{"formula": "Al₆N₅Sb", "sg": "Cm", "xc": "LDA", "remark": "doubtful: it includes the strain energy of another functional's geometry", "formation enthalpy [eV per atom]": -1.14}
{"formula": "SnZrHfSiO₈", "sg": "Pmmm", "xc": "MACE-MPA-0 (machine-learned potential)", "wavenumber of the lowest-lying optical phonon at the Brillouin zone centre (negative if imaginary) [cm-1]": -112.7}